Calculated properties

transition-state theory on r2SCAN+rVV10 run on amorphous SiO2 with 4.1 OH per nm², HfCl4 adsorbed on a full inhibitor layer of butylphosphonic acid (bound by BuPO3H2 + OH* → PC4H10O3* + H2O; 3.4 per nm²), less one molecule per cell,, 1.45 nm² cell (remark: not checked against measurements; one patch of a glass that a learned potential made; the slab has a lower form; with estimated vibrations) finished: activation energy for molecular desorption from the Arrhenius equation at 250 °C = 2.32 eV, log10 of the attempt frequency for molecular desorption in s⁻¹ at 250 °C = 18.0, log10 of the molecular desorption rate constant in s⁻¹ at 150 °C = -9.6, log10 of the molecular desorption rate constant in s⁻¹ at 250 °C = -4.3, log10 of the molecular desorption rate constant in s⁻¹ at 350 °C = -0.8
transition-state theory on ωB97M-V//r2SCAN+rVV10 run on OH-terminated amorphous HfO2 (6.7 OH nm⁻²), tetrakis(tert-butoxo)hafnium adsorbed on a full inhibitor layer of (dimethylamino)trimethylsilane (bound by SiMe3(NMe2) + H* → SiC3H9* + C2H7N; 2.5 per nm²), 1.19 nm² cell (remark: not checked against measurements; crowded by its periodic images; one patch of a glass that a learned potential made; with estimated vibrations) finished: activation energy for molecular desorption from the Arrhenius equation at 250 °C = 1.03 eV, log10 of the molecular desorption rate constant in s⁻¹ at 150 °C = 8.5, log10 of the molecular desorption rate constant in s⁻¹ at 250 °C = 10.9, log10 of the molecular desorption rate constant in s⁻¹ at 350 °C = 12.5
transition-state theory on r2SCAN+rVV10 run on Ru (0001), bare, tetrakis(dimethylamido)hafnium adsorbed on a full inhibitor layer of 1,2,4-triazole (bound by triazole → C2H3N3*; 3.8 per nm²), 1.57 nm² cell (remark: not checked against measurements; with estimated vibrations) finished: activation energy for molecular desorption from the Arrhenius equation at 250 °C = 0.82 eV, log10 of the attempt frequency for molecular desorption in s⁻¹ at 250 °C = 19.1, log10 of the molecular desorption rate constant in s⁻¹ at 150 °C = 9.2, log10 of the molecular desorption rate constant in s⁻¹ at 250 °C = 11.1, log10 of the molecular desorption rate constant in s⁻¹ at 350 °C = 12.4
transition-state theory on rev-vdW-DF2//r2SCAN+rVV10 run on Mo (110), bare, trimethylindium adsorbed, 1.12 nm² cell (remark: this method missed its lab check on desorption) finished: activation energy for molecular desorption from the Arrhenius equation at 250 °C = 0.51 eV, log10 of the molecular desorption rate constant in s⁻¹ at 150 °C = 11.3, log10 of the molecular desorption rate constant in s⁻¹ at 250 °C = 12.5
transition-state theory on ωB97M-V//r2SCAN+rVV10 run on a-Si3N4 surface bearing 4.3 NH2 groups and 4.3 NH groups per nm², tetrakis(dimethylamido)hafnium adsorbed on a full inhibitor layer of 1,2,4-triazole (bound by triazole + NH2* → C2H2N3* + NH3; 3.4 per nm²), less one molecule per cell,, 1.16 nm² cell (remark: not checked against measurements; one patch of a glass that a learned potential made; the slab has a lower form; with estimated vibrations) finished: activation energy for molecular desorption from the Arrhenius equation at 250 °C = 1.51 eV, log10 of the molecular desorption rate constant in s⁻¹ at 150 °C = 4.4, log10 of the molecular desorption rate constant in s⁻¹ at 250 °C = 7.9, log10 of the molecular desorption rate constant in s⁻¹ at 350 °C = 10.2
transition-state theory on r2SCAN+rVV10 run on W (110), bare, (cyclopentadienyl)tris(dimethylamido)hafnium adsorbed on a full inhibitor layer of 3-hexyne (bound by hexyne → C6H9* + ½ H2; 3.4 per nm²), 1.48 nm² cell (remark: not checked against measurements; with estimated vibrations) finished: activation energy for molecular desorption from the Arrhenius equation at 250 °C = 0.71 eV, log10 of the attempt frequency for molecular desorption in s⁻¹ at 250 °C = 19.1, log10 of the molecular desorption rate constant in s⁻¹ at 150 °C = 10.6, log10 of the molecular desorption rate constant in s⁻¹ at 250 °C = 12.2